DFT results

CuPt-ordered InP₀.₅As₀.₅ | DFT (PBEsol) | V/N: 27 Å^3/atom